Computed values

formula	space group	case	functional	remark	highest phonon wavenumber at q = 0 (without LO–TO splitting) [1/cm]
Al5P2As2Sb	Imm2	at 2 GPa	DFT (PBEsol)	without LO-TO splitting	435
Cu2Cd2Ca3As4	P-3m1	-1.5% (11-20) biaxial strain	DFT (r2SCAN)	without LO-TO splitting	249
PdCs2F6	Fm-3m	-	DFT (PBEsol)	without LO-TO splitting	587
GaCa2Sr	P4mm	-	hybrid DFT (HSE06)	without LO-TO splitting	162
TiZr3Se8	R-3m	-	rVV10	without LO-TO splitting	252
LiHg2BSe4	I-4	-1.5% biaxial strain in the (001) plane	PET-MAD-S 1.6 (machine-learned potential)	without LO-TO splitting	555
Cu2Si	Fm-3m	lattice fixed to that of Cu2Ge	DFT-LDA	without LO-TO splitting	306
Ga4Zn2InMgBa2	C222	(001) in-plane biaxial strain of -1.5%, no out-of-plane cell relaxation	DFT (PBEsol)	without LO-TO splitting	253
VIr2Zn	P4/mmm	at 4 GPa	DFT (r2SCAN)	without LO-TO splitting	307
Hg8Se3Te5	P3m1	-	DFT (PBEsol)	without LO-TO splitting	163
CdAuCsSe2	Cmme	-	PET-OMAD-S (machine-learned potential)	without LO-TO splitting	231
GaCuTiSc	P4mm	-	MACE-MPA-0 (machine-learned potential)	doubtful: it relaxed to a cell whose proportions differ from the given one's by over 8%; without LO-TO splitting	213